adsorbed H atom on the Ru(10-10) surface, 10.1 H/nm² adlayer (7 per cell), weakest-bound atom in its most stable position, in the presence of the other adatoms by rev-vdW-DF2 -> maximum displacement d_max of any host atom in response to all H in the supercell 0.08 Å, host deformation energy E_def (per cell, all H atoms combined) 0.15 eV
saddle point for N migration into the Mo(111) surface, N overlayer of 5.8 nm⁻² (3/cell), least-bound adatom between its lowest-energy sites at depth ≤ 2.15 Å and at 2.15–4.3 Å, the rest remaining on the surface by rev-vdW-DF2 -> maximum displacement d_max of any host atom in response to all N in the supercell 0.45 Å, host deformation energy E_def (per cell, all N atoms combined) 2.27 eV
transition state for F penetration into the Si-terminated ZrSi2(021) surface, axes c < a < b, 1.6 F atoms/nm², between its most stable site on the surface and that up to 2.58 Å deep by rev-vdW-DF2 -> maximum host-atom displacement 1.80 Å, host strain energy E_strain 2.00 eV